{"compound": "amorphous SiOC (9 at.% C, no H, modeled as Si42C10O64)", "system": "reaction Si-C + HCl → Si-Cl + H-C of one molecule with one Si-C bond, scission of one typical 1.89 Å bond, first shell of attacked Si: 2 O + 2 C, of departing C: 4 Si, Si–C–Si angles involving this bond 84°, 103° and 112°", "method": "r2SCAN+rVV10", "remark": "the glass is a bond-switching model", "calculated gamma-point energy gap of the simulation cell before exposure to the molecule [eV]": 5.29, "calculated cell bandgap at the Γ point with the molecule adjacent, prior to reaction [eV]": 5.06, "calculated E_g(Γ) at the transition state [eV]": 4.53, "calculated E_g (supercell, Γ, product state) [eV]": 5.22}
{"compound": "monolayer of WSe2", "system": "recoil ejection of Se from the surface, kick 50° from the outward normal at a random open azimuth to the Se atom, which has 3 Se-W bonds to the surface and is outermost, 1.51 nm² cell at 0 K, one trajectory after a recoil of 7.022 eV", "method": "r2SCAN molecular dynamics", "mag. moment on the Se (atomic spheres, 271.16 fs) [Bohr magnetons]": 1.09}
{"compound": "TaAl3", "space_group": "I4/mmm", "system": "D022 structure, under a constant hydrostatic pressure of 4 GPa, in shear on (001) along [010], other stresses relaxed, stress and strain counted from the hydrostatic state", "method": "PBEsol", "shear force per unit deformed area at 21% shear strain [GPa]": 18.3}
{"compound": "a free-standing (011) film of 8 cation layers cut from polar orthorhombic (Pca21) Hf0.5Zr0.5O2", "system": "polar axis c, Hf and Zr in alternate planes, with 1 × (O replaced by NH) on each face per 37 Å² cell", "method": "one-shot HSE06 on r2SCAN+rVV10 orbitals and geometries", "remark": "not checked against measurements", "bulk energy difference ΔE, parent phase minus monoclinic (P21/c) phase [meV per cation]": 66.1}
{"compound": "SiO2 on Si0.75Ge0.25(110) with the in-plane lattice parameter of the Si0.75Ge0.25 fixed to that of Si", "system": "Si dangling bond (backed by three Si, a centre of the Pb family) near the interface, 0.7 Å into the Si0.75Ge0.25 from interface 2, total charge -1, reaction: Si-H + H in a bond of the channel → bare Si + H2", "method": "r2SCAN + transition-state theory with a kT/h prefactor", "remark": "one path at one site in one model; the bonds that change differ from those named; a lower spin state wasn't relaxed; the same calculation in HSE06 missed its lab check", "decadic logarithm of the forward rate constant in 1/s, corrected for zero-point energy, at 125 °C": 2.3, "decadic logarithm of the forward rate constant in 1/s, corrected for zero-point energy, at 400 °C": 6.9, "base-10 logarithm of the reverse rate constant (s⁻¹) including zero-point energy at 125 °C": -0.4, "base-10 logarithm of the reverse rate constant (s⁻¹) including zero-point energy at 400 °C": 5.3}
{"compound": "CH3C(O)CHC(CH2)O* → CH3CCHC(CH2)O* + O* on η2-CuAl(001) (Al/Cu-terminated, axis convention b < c < a)", "method": "rev-vdW-DF2", "remark": "not checked against measurements", "reaction energy with each species adsorbed separately [eV]": -0.13}
{"compound": "tungsten carbide (WC)", "space_group": "P-6m2", "system": "Br in an interstitial position, a further low-energy defect structure, host C dislodged to an off-lattice position by Br taking its site, 6 W and 9 C around the Br atom, which lies 0.07 Å from the closest ideal C site", "method": "r2SCAN", "remark": "rough, from a coarse k-mesh", "Ω_rel [Å³]": 21.0}
{"compound": "clean Ru(10-10) surface after uptake of 17.4 F atoms/nm²", "system": "simulation cell with a 0.92 nm² cross-section parallel to the surface", "method": "r2SCAN+rVV10", "remark": "a rebuilt layer, which a real surface needn't reach; its electronic state is in doubt; r2SCAN+rVV10's magnetism here may be an artefact", "pre-modification mean Bader charge, lifted surface Ru bonded to 6 added F [e]": -0.04, "mean Bader charge after the modification, lifted surface Ru bonded to 6 F of the added atoms [e]": 2.40}
{"compound": "M-phase (P21/c) Hf0.5Zr0.5O2 (001) film with 6 layers of metal ions and vacuum on both sides", "system": "Hf and Zr in alternate planes, 2×1 cell, bare, doped with 1 Ti for Hf per 53 Å² cell, dopants in the second cation layer at the face with the lower vacuum level before doping", "method": "r2SCAN+rVV10", "remark": "not checked against measurements", "dopant-induced mean bond-vector change of cation layer 1 (layers counted from the face with the higher vacuum level prior to doping) [angstrom]": 0.00, "dopant-induced mean bond-vector change of cation layer 2 (layers counted from the face with the higher vacuum level prior to doping) [angstrom]": 0.00, "dopant-induced mean bond-vector change of cation layer 3 (layers counted from the face with the higher vacuum level prior to doping) [angstrom]": 0.01, "dopant-induced mean bond-vector change of cation layer 4 (layers counted from the face with the higher vacuum level prior to doping) [angstrom]": 0.04, "dopant-induced mean bond-vector change of cation layer 5 (layers counted from the face with the higher vacuum level prior to doping) [angstrom]": 0.14, "dopant-induced mean bond-vector change of cation layer 6 (layers counted from the face with the higher vacuum level prior to doping) [angstrom]": 0.11}
{"compound": "monoclinic gallium oxide", "system": "S dopant on an O site adjacent to a S dopant on an O site, charge +1, spin 1/2, on the O site with 3 Ga at a mean 1.91 Å and the O site with 3 Ga at a mean 1.91 Å, about Ci symmetry, nucleus: O with 3 Ga at 1.84 to 1.93 Å, 3.15 Å from the atom with the most spin, mean of 2 alike", "method": "DD-PBE0 on HSE06 geometries", "remark": "this charge is never the stable one", "¹⁷O hyperfine coupling (A_xx + A_yy + A_zz)/3 [MHz]": -22.6, "anisotropic ¹⁷O hyperfine coupling constant b (A∥ = a + 2b) [MHz]": -4.30, "e²qQ/h for ¹⁷O [MHz]": 6.85, "net unpaired spin inside the atomic Voronoi polyhedron [electrons]": 0.029}
{"compound": "beta-silicon nitride", "system": "Si-on-N antisite adjacent to a Ti dopant on a Si site, charge +3, spin 1, on the N site with 3 Si at a mean 1.74 Å, about Cs symmetry, nucleus: N with 3 Si at 1.74 to 1.78 Å and 1 Ti at 2.59 Å, 2.59 Å from the atom with the most spin, mean of 2 alike", "method": "PBEsol on HSE06 geometries", "isotropic ¹⁴N hfcc [MHz]": 2.64, "¹⁴N dipolar HFCC A_dip (A∥ = A_iso + 2A_dip) [MHz]": 0.39, "C_Q(¹⁴N) [MHz]": -1.52, "net unpaired spin inside the atomic Voronoi polyhedron [electrons]": 0.020}
{"compound": "monoclinic (P21/c) Hf0.5Zr0.5O2 with Se on 1.56% of the anion sites", "system": "stress-free, one quasi-random Hf16Zr16O63Se cell", "method": "LDA", "remark": "not checked against measurements", "ε_∞ (mean)": 5.33}
{"compound": "magnesium oxide (MgO)", "system": "Li dopant on a Mg site, charge 0, spin 1/2, about C4v symmetry, nucleus: Mg with 6 O at 2.06 to 2.14 Å, 2.14 Å from the atom with the most spin, mean of 4 alike", "method": "r2SCAN on HSE06 geometries", "remark": "HSE06, which gave the structure, may spread the hole too far; the isotropic part lacks core polarization", "isotropic part of the ²⁵Mg hyperfine tensor [MHz]": 1.85, "axial component b of the ²⁵Mg hyperfine tensor (A_∥ = A_iso + 2b) [MHz]": -0.07}
{"compound": "InAl3P4", "space_group": "P-43m", "system": "Zn on In's site, an ordered alloy", "method": "HSE06", "remark": "may be too deep; the host's gap may be too narrow; not checked against measurements", "(0/−) CTL above the VBM [eV]": 0.30, "(0/−) CTL below the CBM [eV]": 2.11}
{"compound": "amorphous-phase Mo36Si54O10", "system": "structure obtained by quenching the liquid", "method": "PBEsol", "remark": "its elements have begun to separate, so it may depend on the cell's size; a learned potential made the glass", "density [g/cm^3]": 5.96}
{"compound": "gas-phase abstraction MoH2(EtCp)2 + CH3 → MoH2(cyclo[C(CH2CH2)CHCHCHCH])(EtCp) + CH4", "method": "r2SCAN-D4//ωB97X-D3(BJ)", "remark": "the same calculation in ωB97M-V missed its lab check on activation energies", "activation enthalpy at 298 K relative to the separated reactants on the doublet surface [kJ mol⁻¹]": 42.8}
{"compound": "monoclinic HfO2", "space_group": "P21/c", "system": "Zr on Hf's site next to interstitial N, charge 0, spin 1/2, about C1 symmetry, nucleus: Hf with 7 O at 2.09 to 2.29 Å and 1 N at 2.18 Å, 2.18 Å from the atom with the most spin", "method": "HSE06", "remark": "this charge is never the stable one", "net unpaired spin inside the atomic Voronoi polyhedron [electrons]": -0.003, "integrated d spin density inside the atomic PAW sphere [electrons]": -0.005}
{"compound": "zircon-type hafnium silicate", "system": "Co dopant on a Hf site, charge 0, spin 5/2, about Cs symmetry, nucleus: Co with 6 O at 1.98 to 2.12 Å, part of the defect and with the most spin", "method": "HSE06", "remark": "transition-metal guests' couplings missed their lab check; the orbital term is left out, and may be large", "⁵⁹Co principal hyperfine coupling constant (smallest in magnitude) [MHz]": -72.9, "⁵⁹Co principal A value (middle by magnitude) [MHz]": -155, "largest-magnitude ⁵⁹Co principal HFCC A_ii [MHz]": -199, "core contribution to the ⁵⁹Co Fermi-contact hyperfine constant [MHz]": -171}
{"compound": "chd adsorbed on Ir(111) precovered with 1.9 (MeCp) per nm²", "system": "1.61 nm² cell, chd: 1,3-cyclohexadiene", "method": "r2SCAN+rVV10//rev-vdW-DF2", "remark": "the same calculation in rev-vdW-DF2 missed its lab check on clean surfaces; the clean surface's cell may differ in width", "change in adsorbate binding energy from the clean surface (positive = weakened, negative = strengthened) [eV]": 0.39}
{"compound": "clean (001) face of TiSi2 in the C54 structure", "system": "Zr atom (bonded to 4 N, and to Si of the surface) of intact adsorbed Zr(NMe2)4, surface coverage 0.64 nm⁻²", "method": "PBEsol ΔSCF on r2SCAN+rVV10 geometries", "remark": "its lab check passed, but had no case like this; the thin slab distorts; the surface is metastable, as it has a lower form; its calibration, in a metal, may not carry over; a bond of the surface opens; less sure for a transition metal in a compound", "Zr 3d5/2 core-level binding energy relative to E_F (calibrated against one experimental peak) [eV]": 180.29}
{"compound": "a-InGaZnO (In:Ga:Zn = 3:2:1)", "system": "Ga atom (with a share of the trapped electrons; neighbours O at 1.88, 1.90 and 1.94 Å; H at 1.96 Å; nearest metal In at 2.74 Å; 1.61 Å from the defect) at an O vacancy holding one H (charge -1; as H on metal; the missing O was bonded to 2 In and 2 Ga; nearest metals Ga at 1.6 Å, In at 2.1 Å, Ga at 2.2 Å, In at 2.8 Å and Zn at 3.4 Å)", "method": "LAK ΔSCF on r2SCAN geometries", "remark": "not checked against measurements; a learned potential made the glass; it may ionize in a larger cell; metals trap two of the electrons, and in HSE06 such forms are almost never as stable as charge +1; without the cell's charged background, about 0.2 eV higher per unit of positive charge", "core-electron binding energy shift ΔCEBE of Ga 2p from the Ga mean in the defect-free film [eV]": -0.49}
{"compound": "clean Ge(100)-p(2×2) surface with asymmetric dimers", "system": "F atom (bonded to Ge of the surface; one of 2 alike) of the adsorbed product of the step WF5* → WF4* + F* (earlier: WF6 dissociates at its bond to F), surface coverage 0.78 nm⁻²", "method": "r2SCAN ΔSCF on r2SCAN+rVV10 geometries", "remark": "its lab check passed, but had no case like this; the product may have lower forms; less sure, as electrons probably drifted into a level that the hole pulls down", "BE(F 1s) relative to E_vac of the surface prior to adsorption (single-line experimental calibration) [eV]": 688.52}
{"compound": "indium phosphide (InP)", "system": "Fe dopant on an In site, neutral defect with 5 unpaired electrons", "method": "PBEsol (partly with r2SCAN force constants) + T-matrix", "remark": "not checked against measurements; leaves out scattering by the defect's spin or reorientation", "lowest frequency of resonant phonon scattering, identified from phase shifts, sharp or broad [THz]": 2.8}
{"compound": "aqueous reaction Si(NH2)2(OH)-NH2 + HF + HCl (Si–N cleavage, silicon nitride cluster model)", "system": "associative reaction path, 1 M etchant as a preformed complex, 3 added explicit waters", "method": "ωB97M-V/C-PCM//B3LYP-D4", "remark": "this method missed its lab check; ωB97M-V's Si-N barriers are far below those from measured etch rates", "Gibbs energy of activation at 25 °C taken as the largest increase from the reactants or any preceding minimum [kJ mol⁻¹]": 25.8, "log10 of the per-bond transition state theory rate in s⁻¹ at 25 °C with 1 M preformed etchant complex": 8.3}
{"compound": "Fe_4 on F-terminated TiN(111), F filling every site of the next N layer", "system": "lowest in energy among the heaped or upright isomers", "method": "r2SCAN+rVV10", "remark": "an idealized termination", "r_min(Fe-Fe) within the cluster [angstrom]": 2.29, "distance to the nearest surface F atom [angstrom]": 2.08, "net Bader charge of the cluster [e]": 0.59, "Hirshfeld-partitioned net spin moment on the supported cluster [Bohr magnetons]": 13.2, "cluster adhesion energy referenced to the unrelaxed gas-phase cluster in its supported shape (positive means bound) [eV]": 0.61}
{"compound": "amorphous Ga-Zn oxide (Ga:Zn = 1:1)", "system": "O atom (bonded to 1 Ga and 3 Zn at 1.85 to 2.38 Å), defect-free, quenched sample 8", "method": "r2SCAN", "remark": "such values missed their lab check; a learned potential made the glass; the sign means little, as η is near 1", "C_Q (e²qQ/h) of ¹⁷O [MHz]": 2.30, "quadrupolar asymmetry": 0.90}
{"compound": "pristine CoSi2(111) terminated by a complete Si–Co–Si triple layer", "system": "In atom (bonded to 3 C, and to Co of the surface) of intact adsorbed InMe3, surface coverage 0.91 nm⁻²", "method": "PBEsol ΔSCF on r2SCAN+rVV10 geometries", "remark": "its lab check passed, but had no case like this; its calibration, in a metal, may not carry over; at best metastable, as a reacted form is lower", "In 3d5/2 core-level binding energy relative to E_F (calibrated against one experimental peak) [eV]": 442.52}
{"compound": "a Ge dangling bond (backed by two Ge and one O) near the interface of HfO2 on Ge(001)", "system": "0.4 Å into the Ge from interface 2, the lower (001) face of Ge against HfO2, total charge 0, reaction: Ge-H → bare Ge + H on a nearby anion", "method": "HISS + transition-state theory with a kT/h prefactor", "remark": "one path at one site in one model; not checked against measurements", "decadic logarithm of the forward rate constant in 1/s, corrected for zero-point energy, at 125 °C": 10.0, "decadic logarithm of the forward rate constant in 1/s, corrected for zero-point energy, at 400 °C": 11.4, "base-10 logarithm of the reverse rate constant (s⁻¹) including zero-point energy at 125 °C": 0.7, "base-10 logarithm of the reverse rate constant (s⁻¹) including zero-point energy at 400 °C": 5.9}
{"compound": "transition state of the gas-phase oxidative addition IrCp + H2O → IrHCp(OH)", "system": "on the triplet potential energy surface", "method": "ωB97X-D3(BJ)", "r(O–H) for the bond being broken [angstrom]": 1.34, "O–H Mayer BO (bond being broken)": 0.38, "forming Ir–O bond length [angstrom]": 2.07, "BO_Mayer(Ir–O) of the forming bond": 0.59, "forming Ir–H bond length [angstrom]": 1.67, "BO_Mayer(Ir–H) of the forming bond": 0.61}
{"compound": "Ti2AlN", "space_group": "P63/mmc", "system": "Cd diffusion by exchange with a vacancy, substitutional on the Al site, paired with V_Al", "method": "PBEsol on r2SCAN geometries", "remark": "the same calculation in r2SCAN missed its lab check", "extrinsic diffusion activation energy (fixed vacancy concentration) [eV]": 0.71}
{"compound": "Co2Si", "space_group": "Pnma", "system": "randomly placed Co atoms on Si sites, 3.1 per 100 lattice sites, or 9% of the Si sites, begun with parallel moments", "method": "LDA on PBEsol geometries", "remark": "any ferromagnetism of this host is weak, and may not be real", "Fermi-level DOS per atom [states/(eV atom)]": 0.87}
{"compound": "RuCp2 adsorbed on bare Si(111), with adatoms and rest atoms (2×2)", "system": "coverage 0.65 per nm², intact", "method": "r2SCAN+rVV10", "remark": "this method missed its lab check; partly dissociated, with a bond stretched by over 18%", "adsorption energy E_ads (negative = exothermic) [eV]": -2.15}